Computed values

Calculations on SnAlPd (F4̄3m) with LDA (remark: doubtful: it includes the strain energy of another functional's geometry) yield an energy of mixing ΔE_mix (reference states: PdAl₂ and PdSn₂, both in space group Fm3̄m) of 0.575 meV/atom.